orthorhombic Fe3Ni in Cmmm, (010) face, t_film = 7.8 Å; WC; net magnetization: 2.10 μB/atom
calcium oxide, (110) face, t_film = 3.4 Å; HSE06@PBE; calculated E_g: 3.72 eV [experimental value: bulk CaO (rock-salt, Fm-3m): band gap 7.09 eV]